First-principles data

Crystal  Case  Theory  Remark  Electron-impact total ionization cross section (TICS) at 10 eV [Å²]  Electron-impact total ionization cross section (TICS) at 12 eV [Å²]  Electron-impact total ionization cross section (TICS) at 15 eV [Å²]  Electron-impact total ionization cross section (TICS) at 20 eV [Å²]  Electron-impact total ionization cross section (TICS) at 30 eV [Å²]  Electron-impact total ionization cross section (TICS) at 50 eV [Å²]
gaseous InMe2(iPr)  name: isopropyldimethylindium  binary-encounter-Bethe (BEB) theory on Hartree-Fock orbitals with an ωB97M-V threshold  not checked against measurements  0.392  1.08  2.66  6.85  12.7  17.6
gaseous Sn(vinyl)2  name: divinyltin  binary-encounter-Bethe (BEB) theory on Hartree-Fock orbitals with an ωB97M-V threshold  not checked against measurements  0.617  1.89  3.84  6.96  11.2  14.1
gaseous P(OMe)3  name: trimethoxyphosphine  binary-encounter-Bethe (BEB) theory on Hartree-Fock orbitals with an ωB97M-V threshold  not checked against measurements  0.122  0.436  1.41  4.11  9.04  13.7
gaseous GeCl2(OtBu)  name: (tert-butoxo)dichlorogermanium  binary-encounter-Bethe (BEB) theory on Hartree-Fock orbitals with an ωB97M-V threshold  not checked against measurements  0.108  0.305  1.79  6.27  13.0  18.8
gaseous CuMe  name: methylcopper  binary-encounter-Bethe (BEB) theory on Hartree-Fock orbitals with an ωB97M-V threshold  not checked against measurements; Hartree-Fock's electronic state may differ from DFT's  0.188  0.484  1.08  2.23  3.84  5.38
gaseous SbFCl  name: chlorofluoroantimony  binary-encounter-Bethe (BEB) theory on Hartree-Fock orbitals with an ωB97M-V threshold  not checked against measurements  0.197  0.465  1.36  3.12  5.60  7.53
gaseous AlMe2(OEt)  name: ethoxodimethylaluminium  binary-encounter-Bethe (BEB) theory on Hartree-Fock orbitals with an ωB97M-V threshold  not checked against measurements  0.0404  0.376  1.58  5.14  10.3  14.6
gaseous FeI3  name: iron triiodide  binary-encounter-Bethe (BEB) theory on Hartree-Fock orbitals with an ωB97M-V threshold  not checked against measurements; Hartree-Fock's electronic state may differ from DFT's  0.104  1.41  4.93  9.60  14.6  17.5